First-principles data

Formula  System  Theory  Remark  Result
α-cristobalite SiO2(101) with 4.9 single silanols per nm²  reaction O-H* + Ru(EtCp)2 → O-Ru(EtCp)* + EtCpH (Ru(EtCp)2 = bis(ethylcyclopentadienyl)ruthenium) at a full inhibitor layer of (dimethylamino)trimethylsilane (bound by SiMe3(NMe2) + H* → SiC3H9* + C2H7N; 2.5 per nm²), 1.63 nm² cell, gas at 10 Pa  transition-state theory on rev-vdW-DF2//r2SCAN+rVV10  not checked against measurements; a higher saddle may lie on the way; with estimated vibrations  Arrhenius activation energy referenced to the adsorbed state at 250 °C 3.81 eV; log10(k/s⁻¹) from the adsorbed state at 250 °C -25.6; log10 of the rate constant of the reverse reaction in s⁻¹ at 250 °C 7.0; log10 of the reaction probability per surface collision at 250 °C -39.6
Ru(0001) (clean surface)  reaction Ru(C6H6)(chd) → C12H13Ru* + H* (by C-H scission; Ru(C6H6)(chd) = (benzene)(1,3-cyclohexadiene)ruthenium) at a full inhibitor layer of bis(dimethylamino)dimethylsilane (bound by SiMe2(NMe2)2 → SiC6H17N2* + ½ H2; 1.9 per nm²), 1.57 nm² cell, gas at 10 Pa  transition-state theory on rev-vdW-DF2//r2SCAN+rVV10  not checked against measurements; an unconfirmed saddle; the inhibitors move aside, over an unknown barrier; with estimated vibrations  Arrhenius activation energy referenced to the adsorbed state at 250 °C 0.80 eV; log10(k/s⁻¹) from the adsorbed state at 250 °C 5.2; log10 of the rate constant of the reverse reaction in s⁻¹ at 250 °C 5.8; log10 of the reaction probability per surface collision at 250 °C -7.6
amorphous WO3 with 4.1 OH/nm² (model of the native oxide on W)  reaction C4H9S* + H2O → BuSH + OH* at a full inhibitor layer of butanethiol (bound by BuSH + OH* → C4H9S* + H2O; 4.1 per nm²), 1.46 nm² cell, gas at 10 Pa  transition-state theory on rev-vdW-DF2//r2SCAN+rVV10  r2SCAN+rVV10 missed its lab check on layers' densities and losses; an approximate top, which may be no true saddle; one patch of a glass that a learned potential made; with estimated vibrations  Arrhenius activation energy referenced to the adsorbed state at 250 °C 1.49 eV; log10(k/s⁻¹) from the adsorbed state at 250 °C -0.8; log10 of the rate constant of the reverse reaction in s⁻¹ at 250 °C -2.7; log10 of the reaction probability per surface collision at 250 °C -12.0
Co(0001) (clean surface)  reaction [C2H3O2]* + HfCl4 → Cl* + [C2H3O2]HfCl3* at a full inhibitor layer of acetic acid (bound by AcOH → C2H3O2* + ½ H2; 6.8 per nm²), 1.47 nm² cell, gas at 10 Pa  transition-state theory on r2SCAN+rVV10  not checked against measurements; from a constrained structure, not a true saddle; the top may be a constrained point on the way into the layer; with estimated vibrations  Arrhenius activation energy referenced to the adsorbed state at 250 °C 0.24 eV; log10(A / s⁻¹) for the reaction from the adsorbed state at 250 °C 13.2; log10(k/s⁻¹) from the adsorbed state at 250 °C 10.9; log10 of the rate constant of the reverse reaction in s⁻¹ at 250 °C 1.8; log₁₀ of the forward reaction rate per surface site (s⁻¹) at 250 °C, back reaction ignored 0.9
amorphous Al2O3 with 7.2 OH per nm²  reaction [C4H9O3P]H* + MoO2Cl2 → [C4H9O3P]MoOCl2(OH)* at a full inhibitor layer of butylphosphonic acid (bound by BuPO3H2 + OH* → PC4H10O3* + H2O; 5.4 per nm²), 1.11 nm² cell, gas at 10 Pa  transition-state theory on HSE06-D3(BJ)//r2SCAN+rVV10  not checked against measurements; an unconfirmed saddle; one patch of a glass that a learned potential made; the reference layer relaxed to a lower form; the slab has a lower form; with estimated vibrations  Arrhenius activation energy referenced to the adsorbed state at 400 °C 1.39 eV; log10(k/s⁻¹) from the adsorbed state at 400 °C 1.9; log10 of the rate constant of the reverse reaction in s⁻¹ at 400 °C 5.9; log₁₀ of the forward reaction rate per surface site (s⁻¹) at 400 °C, back reaction ignored -8.0
Cu(111) (clean surface)  reaction HfCl4 → HfCl3* + Cl* at a full inhibitor layer of pivalic acid (bound by tBuCOOH → C5H9O2* + ½ H2; 3.4 per nm²), 1.48 nm² cell, gas at 10 Pa  transition-state theory on rev-vdW-DF2//r2SCAN+rVV10  not checked against measurements; from a constrained structure, not a true saddle; the inhibitors move aside, over an unknown barrier; the top may be a constrained point on the way into the layer; with estimated vibrations  Arrhenius activation energy referenced to the adsorbed state at 250 °C 1.34 eV; log10(k/s⁻¹) from the adsorbed state at 250 °C -0.9; log10 of the rate constant of the reverse reaction in s⁻¹ at 250 °C -7.0; log10 of the reaction probability per surface collision at 250 °C -15.5
bare TiN(100)  reaction [C4H9O3P]H* + HfCl4 → [C4H9O3P]HfCl3* + HCl at a full inhibitor layer of butylphosphonic acid (bound by BuPO3H2 → PC4H10O3* + ½ H2; 5.6 per nm²), less one molecule per cell,, 1.78 nm² cell, gas at 10 Pa  transition-state theory on rev-vdW-DF2//r2SCAN+rVV10  not checked against measurements; an unconfirmed saddle; with estimated vibrations  Arrhenius activation energy referenced to the adsorbed state at 250 °C 1.84 eV; log10(k/s⁻¹) from the adsorbed state at 250 °C -6.1; log10 of the rate constant of the reverse reaction in s⁻¹ at 250 °C 7.5; log10 of the reaction probability per surface collision at 250 °C -20.0
amorphous TiO2 with 4.1 OH per nm²  reaction O-H* + MoO2Cl2 → O-MoO2Cl* + HCl at a full inhibitor layer of acetylacetone (enol) (bound by Hacac + OH* → C5H7O2* + H2O; 2.0 per nm²), less one molecule per cell,, 1.46 nm² cell, gas at 10 Pa  transition-state theory on optB88-vdW//r2SCAN+rVV10  not checked against measurements; from a constrained structure, not a true saddle; one patch of a glass that a learned potential made; with estimated vibrations  Arrhenius activation energy referenced to the adsorbed state at 400 °C 0.63 eV; log10(k/s⁻¹) from the adsorbed state at 400 °C 7.8; log10 of the reaction probability per surface collision at 400 °C -1.4
Si(110) surface with each topmost Si atom capped by one hydrogen atom  reaction Si-H* + BuSH → Si-SBu* + H2 (BuSH = butanethiol), 1.25 nm² cell, gas at 10 Pa  transition-state theory on ωB97M-V//r2SCAN+rVV10  r2SCAN+rVV10 missed its lab check on sticking probabilities; with estimated vibrations  Arrhenius activation energy referenced to the adsorbed state at 250 °C 2.05 eV; log10(k/s⁻¹) from the adsorbed state at 250 °C -7.9; log10 of the rate constant of the reverse reaction in s⁻¹ at 250 °C -9.8; log10 of the reaction probability per surface collision at 250 °C -21.0
amorphous Si3N4 with 4.3 NH2 and 4.3 NH per nm²  reaction NH2* + aniline → NHPh* + NH3, 1.16 nm² cell, gas at 10 Pa  transition-state theory on ωB97M-V//r2SCAN+rVV10  r2SCAN+rVV10 missed its lab check on sticking probabilities; its edge-sharing tetrahedra may be unusually reactive; one patch of a glass that a learned potential made; the adsorbed and transition states count from slightly different forms of the surface; the slab has a lower form; with estimated vibrations  Arrhenius activation energy referenced to the adsorbed state at 250 °C 1.90 eV; log10(k/s⁻¹) from the adsorbed state at 250 °C -6.7
bare W(110)  reaction HfCp(OMe)3 → C8H13HfO3* + H* (by C-H scission; HfCp(OMe)3 = (cyclopentadienyl)trimethoxohafnium) at a full inhibitor layer of acetic acid (bound by AcOH → C2H3O2* + ½ H2; 7.4 per nm²), less one molecule per cell,, 1.48 nm² cell, gas at 10 Pa  transition-state theory on optB88-vdW//r2SCAN+rVV10  not checked against measurements; with estimated vibrations  Arrhenius activation energy referenced to the adsorbed state at 250 °C 1.58 eV; log10(k/s⁻¹) from the adsorbed state at 250 °C -8.2; log10 of the reaction probability per surface collision at 250 °C -22.9
Pt(111) (clean surface)  reaction MoF6 → MoF5* + F*, 1.07 nm² cell, gas at 10 Pa  transition-state theory on rev-vdW-DF2//r2SCAN+rVV10  this method missed its lab check on sticking probabilities; a higher saddle may lie on the way; a structure isn't fully relaxed; its electronic state is in doubt  Arrhenius activation energy referenced to the adsorbed state at 250 °C 1.05 eV; log10(k/s⁻¹) from the adsorbed state at 250 °C 2.7; log₁₀ of the forward reaction rate per surface site (s⁻¹) at 250 °C, back reaction ignored -5.4
NH2/NH3-terminated AlN(0001), with NH2 on 3/4 and NH3 on 1/4 of the topmost Al atoms  reaction Mo(MeCp)(CO)2(NO) → Mo(MeCp)(CO)(NO)* + CO (Mo(MeCp)(CO)2(NO) = dicarbonyl(methylcyclopentadienyl)(nitrosyl)molybdenum), 1.00 nm² cell, gas at 10 Pa  transition-state theory on rev-vdW-DF2//r2SCAN+rVV10  this method missed its lab check on sticking probabilities; the polar slab has an unscreened field  Arrhenius activation energy referenced to the adsorbed state at 250 °C 1.71 eV; log10(k/s⁻¹) from the adsorbed state at 250 °C -3.7; log10 of the rate constant of the reverse reaction in s⁻¹ at 250 °C 6.5; log10 of the reaction probability per surface collision at 250 °C -16.8
amorphous HfO2 with 6.7 OH per nm²  reaction [C5H7O2]* + HfCp2Cl2 → Cl* + [C5H7O2]Hf(C5H5)2Cl* (HfCp2Cl2 = dichlorobis(cyclopentadienyl)hafnium) at a full inhibitor layer of acetylacetone (enol) (bound by Hacac + OH* → C5H7O2* + H2O; 3.3 per nm²), less one molecule per cell,, 1.19 nm² cell, gas at 10 Pa  transition-state theory on optB88-vdW//r2SCAN+rVV10  not checked against measurements; one patch of a glass that a learned potential made; with estimated vibrations  Arrhenius activation energy referenced to the adsorbed state at 250 °C 1.08 eV; log10(k/s⁻¹) from the adsorbed state at 250 °C 3.0; log10 of the rate constant of the reverse reaction in s⁻¹ at 250 °C 8.2; log₁₀ of the forward reaction rate per surface site (s⁻¹) at 250 °C, back reaction ignored -3.5
a-Ta2O5 (4.7 OH/nm²)  reaction O-H* + Ru(EtCp)2 → O-Ru(EtCp)* + EtCpH (Ru(EtCp)2 = bis(ethylcyclopentadienyl)ruthenium) at a full inhibitor layer of aniline (bound by aniline + OH* → C6H6N* + H2O; 3.9 per nm²), less one molecule per cell,, 1.27 nm² cell, gas at 10 Pa  transition-state theory on optB88-vdW//r2SCAN+rVV10  not checked against measurements; crowded by its periodic images; from a constrained structure, not a true saddle; one patch of a glass that a learned potential made; the slab has a lower form; with estimated vibrations  Arrhenius activation energy referenced to the adsorbed state at 250 °C 0.99 eV; log10(k/s⁻¹) from the adsorbed state at 250 °C 2.5; log₁₀ of the forward reaction rate per surface site (s⁻¹) at 250 °C, back reaction ignored -3.6
Mo(110) (clean surface)  reaction Mo(CO)6 → Mo(CO)5* + CO* at a full inhibitor layer of CF3COOH (bound by CF3COOH → C2OF3* + O* + ½ H2; 3.9 per nm²), 1.54 nm² cell, gas at 10 Pa  transition-state theory on r2SCAN+rVV10  not checked against measurements; from a constrained structure, not a true saddle; with estimated vibrations  Arrhenius activation energy referenced to the adsorbed state at 250 °C 1.11 eV; log10(A / s⁻¹) for the reaction from the adsorbed state at 250 °C 9.0; log10(k/s⁻¹) from the adsorbed state at 250 °C -1.8; log10 of the rate constant of the reverse reaction in s⁻¹ at 250 °C 5.8; log₁₀ of the forward reaction rate per surface site (s⁻¹) at 250 °C, back reaction ignored -8.9